Simulation summary

formula; space group; functional; mean distance from the Tl site to its 12 nearest neighbours [Å]
PtPdTl; C2/m, #12; r2SCAN; 2.936